Simulation summary

With HSE06 on r2SCAN+rVV10 geometries, we obtain for paired La_Hf and V_O at the 180° DW on (100) in o-HfO2 (Pca2_1) (with the tetragonal pattern reversed and the polar layers in register, charge +1, defect at (0, 0, 0) and (0.25, -0.25, 0.25) of the non-polar parent's cell, 3-fold O site, one defect per 51 Å² of wall, wall moving with oxygen crossing the cation plane) (remark: not checked against measurements) an E_b of the pristine domain wall (same wall area) of 0.097 eV.
With r2SCAN on r2SCAN+rVV10 geometries, we obtain for the Fe_Ti–V_O defect complex at the 180° (100) domain wall in tetragonal PbTiO3 (a and b held at SrTiO3 values, defect charge +1, coordinates (0.5, 0.5, 0.5) and (0.5, 0.5, 0) referred to the paraelectric parent cell, one complex in 65 Å² of wall, propagation under a planar-wall constraint) (remark: not checked against measurements) an E_b of the pristine domain wall (same wall area) of 0.330 eV.
Calculations on an O vacancy at the 180° domain wall on (010) in polar orthorhombic (Pca2₁) Hf0.5Zr0.5O2 (X_2^- mode changes sign across the DW, polar layers unshifted (locally Pbca), [001] layered cation ordering, q = +1, O_4c site at (0.25, 0.25, 0.25) in the nonpolar reference cell, 1 defect/53 Å² of DW, DW motion by O shifts across the cation plane) with r2SCAN+rVV10 (remark: not checked against measurements) yield an E_b of the pristine domain wall (same wall area) of 0.743 eV.
With r2SCAN+rVV10, we obtain for paired Y_Hf and V_O at the 180° DW on (100) in o-HfO2 (Pca2_1) (tetragonal mode preserved across the wall, polar layers in registry, charge state +1, defect pair at (0.5, 0, 0.5) and (0.25, -0.25, 0.25) in the nonpolar parent cell, 3-fold coordinated O site, one pair per 51 Å² of wall, wall motion with O remaining inside its cation tetrahedron) (remark: not checked against measurements; depends on the cell's width) an E_b of the pristine domain wall (same wall area) of 0.308 eV.
With LDA on r2SCAN+rVV10 geometries, we obtain for Ga dopant on the Zn sublattice at the (11-20)-plane 180° domain wall in wurtzite ZnO (armchair IDB, q = +1, 1 defect per 116 Å² of wall, rigid planar wall motion) (remark: not checked against measurements) an E_b of the pristine domain wall (same wall area) of 1.039 eV.
Calculations on La-doped 180° (100) domain wall (La on the Hf site) in the polar orthorhombic Pca2_1 phase of Hf0.5Zr0.5O2 (with the tetragonal pattern reversed and the polar layers in register, cations ordered in planes that alternate along c, charge -1, defect at (0, 0, 0) of the non-polar parent's cell, one defect per 51 Å² of wall, wall moving with oxygen crossing the cation plane) with LDA on r2SCAN+rVV10 geometries (remark: not checked against measurements) yield an E_b of the pristine domain wall (same wall area) of 0.138 eV.
Calculations on paired Al_Hf and V_O at the 180° DW on (100) in o-HfO2 (Pca2_1) (with the tetragonal pattern reversed and the polar layers in register, charge +1, defect at (0, 0, 0) and (-0.25, -0.25, -0.25) of the non-polar parent's cell, 3-fold O site, one defect per 51 Å² of wall, wall moving with oxygen crossing the cation plane) with HSE06 on r2SCAN+rVV10 geometries (remark: not checked against measurements) yield an E_b of the pristine domain wall (same wall area) of 0.097 eV.
With PBEsol on r2SCAN+rVV10 geometries, we obtain for paired Al_Hf and V_O at the 180° DW on (110) in o-Hf0.5Zr0.5O2 (Pca2_1) (with the tetragonal pattern reversed and the polar layers in register, cations ordered in planes that alternate along c, charge +1, defect at (0, 0, 0) and (0.25, -0.25, -0.25) of the non-polar parent's cell, 3-fold O site, one defect per 74 Å² of wall, wall moving with oxygen crossing the cation plane) (remark: not checked against measurements; depends on the cell's width) an E_b of the pristine domain wall (same wall area) of 0.256 eV.
Calculations on paired Y_Al and O_N substituents at the 180° DW on (10-10) in wz-AlN (inversion domain boundary of zigzag IDB* type, charge state +1, defect occupying (0.333, 0.667, 0) and (-0.333, 0.333, 0) in paraelectric-cell coordinates, wall area per defect 93 Å², wall advancing as a flat plane) with r2SCAN on r2SCAN+rVV10 geometries (remark: not checked against measurements) yield an E_b of the pristine domain wall (same wall area) of 3.110 eV.
With PBEsol on r2SCAN+rVV10 geometries, we obtain for a defect associate of a vacant Al site and O replacing N at the 180° (21-30) domain boundary in wurtzite-type AlN (IDB* wall with one kink per 2.5 unit cells, moving by kink propagation, q = -2, defect sites (0.333, 0.667, 0) and (-0.333, 0.333, 0) in the non-polar parent cell, wall area per defect 82 Å²) (remark: not checked against measurements) an E_b of the pristine domain wall (same wall area) of 0.940 eV.
With PBEsol on r2SCAN+rVV10 geometries, we obtain for F in place of O at the 180° domain wall on (100) in tetragonal PbTiO3 (with a and b clamped to SrTiO3, charge +1, defect at (0.5, 0.5, 0) of the non-polar parent's cell, one defect per 65 Å² of wall, wall moving held flat) (remark: not checked against measurements) an E_b of the pristine domain wall (same wall area) of 0.317 eV.
Calculations on La dopant on the Zn sublattice at the (21-30)-plane 180° domain wall in wurtzite ZnO (an IDB* broken by a kink at every 2.5 cells, which steps forward by shifting these kinks along, carrying one defect of charge +1 on every 89 Å² of wall) with HSE06 on r2SCAN+rVV10 geometries (remark: not checked against measurements) yield an E_b of the pristine domain wall (same wall area) of 0.486 eV.
With r2SCAN+rVV10, we obtain for Nd-doped 180° (010) domain wall (Nd on the Hf site) in the polar orthorhombic Pca2_1 phase of Hf0.5Zr0.5O2 (wall: locally Pbca with tetragonal pattern reversed and polar layers in register, cation order: alternating planes along c, charge: -1, defect position: (0, 0, 0) in nonpolar parent cell, wall area per defect: 53 Å², wall motion: O crosses cation plane) (remark: not checked against measurements) an E_b of the pristine domain wall (same wall area) of 0.743 eV.
With PBEsol on r2SCAN+rVV10 geometries, we obtain for a vacant O site at the (100)-oriented 180° domain wall in tetragonal-phase BaTiO3 (a and b fixed to the SrTiO3 lattice, q = +2, defect site (0.5, 0, 0.5) in the paraelectric reference cell, 65 Å² of wall per defect, wall kept planar as it moves) (remark: not checked against measurements) an E_b of the pristine domain wall (same wall area) of 0.307 eV.
With LDA on r2SCAN+rVV10 geometries, we obtain for Ba in place of Al at the 180° domain wall on (10-10) in wurtzite AlN (the zigzag inversion boundary IDB*, charge -1, one defect per 93 Å² of wall, wall moving held flat) (remark: not checked against measurements) an E_b of the pristine domain wall (same wall area) of 2.976 eV.
Calculations on Zr in place of Al at the 180° domain wall on (11-20) in wurtzite AlN (the armchair inversion boundary, charge +1, one defect per 107 Å² of wall, wall moving held flat) with r2SCAN+rVV10 (remark: not checked against measurements) yield an E_b of the pristine domain wall (same wall area) of 2.042 eV.
Calculations on Sc substituting for Ti at the head-to-tail 90° (101) domain wall in tetragonal PbTiO3 (charge state -1, defect at fractional coordinates (0.5, 0.5, 0.5) of the nonpolar parent cell, one defect per 89 Å² of domain wall) with PBEsol on r2SCAN+rVV10 geometries (remark: not checked against measurements; a lower bound) yield an E_b of the pristine domain wall (same wall area) of 0.047 eV.
Calculations on the Ca-for-Li substitution at a (11-20)-plane 180° domain wall in the R3c phase of LiNbO3 (Y domain wall, defect in charge state +1 at fractional (0.25, 0.25, 0.25) of the non-polar rhombohedral parent cell, 82 Å² of wall area per defect) with LDA on r2SCAN+rVV10 geometries (remark: not checked against measurements) yield an E_b of the pristine domain wall (same wall area) of 0.141 eV.
With PBEsol on r2SCAN+rVV10 geometries, we obtain for N in place of O at the 180° domain wall on (010) in polar orthorhombic (Pca21) ZrO2 (with the tetragonal pattern reversed and the polar layers in register, which is locally Pbca, charge -1, defect at (0.25, 0.25, 0.25) of the non-polar parent's cell, 4-fold O site, one defect per 54 Å² of wall, wall moving with oxygen crossing the cation plane) (remark: not checked against measurements) an E_b of the pristine domain wall (same wall area) of 0.650 eV.
Calculations on the F-for-O substitution at a (11-20)-plane 180° domain wall in the R3c phase of LiNbO3 (Y domain wall, defect in charge state +1 at fractional (0.625, 0.875, 0.25) of the non-polar rhombohedral parent cell, 82 Å² of wall area per defect) with r2SCAN+rVV10 (remark: not checked against measurements) yield an E_b of the pristine domain wall (same wall area) of 0.212 eV.
With LDA on r2SCAN+rVV10 geometries, we obtain for V_Ga at a (21-30) 180° domain wall in wurtzite GaN (an IDB* broken by a kink at every 2.5 cells, which steps forward by shifting these kinks along, carrying one defect of charge -3 on every 87 Å² of wall) (remark: not checked against measurements) an E_b of the pristine domain wall (same wall area) of 1.146 eV.
Calculations on Al dopant on the Zn sublattice at the (10-10)-plane 180° domain wall in wurtzite ZnO (inversion domain boundary of zigzag IDB* type, charge state +1, wall area per defect 201 Å², wall advancing as a flat plane) with r2SCAN on r2SCAN+rVV10 geometries (remark: not checked against measurements) yield an E_b of the pristine domain wall (same wall area) of 2.891 eV.
With PBEsol on r2SCAN+rVV10 geometries, we obtain for V_N at a (11-20) 180° domain wall in wurtzite AlN (armchair IDB, q = +3, 1 defect per 107 Å² of wall, rigid planar wall motion) (remark: not checked against measurements) an E_b of the pristine domain wall (same wall area) of 1.873 eV.
With r2SCAN+rVV10, we obtain for H-doped 180° (100) domain wall (H on the O site) in the polar orthorhombic Pca2_1 phase of HfO2 (with the tetragonal pattern reversed and the polar layers in register, charge +1, defect at (0.25, 0.75, 0.25) of the non-polar parent's cell, 3-fold O site, one defect per 51 Å² of wall, wall moving with oxygen crossing the cation plane) (remark: not checked against measurements) an E_b of the pristine domain wall (same wall area) of 0.097 eV.